| Formula | Space group | Case | Method | Result |
|---|---|---|---|---|
| V3W5 | P4/mmm, tetragonal | - | r2SCAN | a-axis lattice constant 3.096 angstrom; c 12.35 angstrom; density 15.03 g/cc; nearest-neighbor distance averaged over all atoms 2.671 angstrom; smallest interatomic separation 2.667 angstrom |
| ZnPbTi4N2 | P-6m2 | O substituting for N, 25% O | r²SCAN+rVV10 | a-axis lattice constant 3.094 angstrom; c 13.42 angstrom; average nearest-neighbor distance at the 6-coordinate dopant site 2.105 angstrom; relative variation of the volume per atom 0.116 % |
| PbCd2Te3 | P1, triclinic | - | r2SCAN | a-axis lattice constant 4.590 angstrom; unit-cell edge length b 4.590 angstrom; c 23.91 angstrom |
| GeSi3C | R3m, rhombohedral | Al-for-Si substitution (AlSi) (site 3 of 6), 1 out of 18 | r2SCAN | a-axis lattice constant 3.576 angstrom; c 45.43 angstrom; average nearest-neighbor distance at the 4-coordinate dopant site 2.352 angstrom; relative variation of the volume per atom 0.558 % |